crystal	symmetry	system	functional	result
KLi3GeO4	P-1	-1.5% (001) biaxial strain	PBEsol	lattice constant a 5.398 Å; lattice constant b 5.894 Å; lattice constant c 6.776 Å; density 3.312 g/cm³; mean distance to the nearest neighbour 1.918 Å; shortest distance from Ge to its first shell of neighbours 1.766 Å
WMoSe4	P-6m2	+2% (0001) biaxial strain	rev-vdW-DF2	mean electron mass 0.75 electron masses
Al3GaSb4	P-43m	+1% (001) biaxial strain	PET-OMAD-S (machine-learned potential)	volume 29.3 Å³ per atom
Sc3AlN4	Pmmm	-	PBEsol	computed band gap 0.18 eV